Computed values

Crystal & Symmetry & System & Theory & Remark & Result \\
\hline
Ag$_2$BaGeS$_4$ & I$\bar{4}$2m, No. 121 & neutral V$_{\mathrm{Ag}}$ center, under silver-rich conditions & DFT (r2SCAN) & - & formation energy of the unrelaxed defect 0.46 eV \\
ZnCdGe$_2$As$_4$ & I$\bar{4}$, No. 82 & - & DFT (r2SCAN) & - & computed band gap 0.32 eV \\
RbAg3Te2 & C2/m & (001) surface, ending in Rb over Te & r2SCAN+rVV10 & - & out-of-plane displacement of outer rubidium atoms (positive away from the slab centre) -0.42 Å \\
rutile SnO$_2$ & - & V$_{\mathrm{O}}$-mediated N$_{\mathrm{O}}$ diffusion, q = +1 & RPA+ on r2SCAN's orbitals & this method missed its lab check & energy barrier to migration along [0 0 1] 1.96 eV \\